DFT results

HSE06 run on Rb2TlPt3Ir3B7N7Te12 (P3) finished: theoretical band gap = 0.49 eV
HSE06 run on Cd3HgTe4 (No. 215) finished: theoretical band gap = 1.12 eV; vs experimental value: Cd0.75Hg0.25Te (alloy, F-43m): optical gap 1.15 eV (film, electrodeposited as x = 0.72, annealed at 300 C with Hg loss, optical absorption)